Simulation summary

DFT-r2SCAN gives Ru diffusion in fcc Cu along the Σ3 (112) symmetric tilt grain boundary with tilt axis [1-10] (remark: this method missed its lab check) a diffusion barrier of the Ru_CuV_Cu pair along [1-10] of 0.73 eV, a diffusion barrier of the Ru_CuV_Cu pair along [11-1] of 1.06 eV and a Ru interstitial/interstitialcy migration energy, [11-1] direction of 1.03 eV.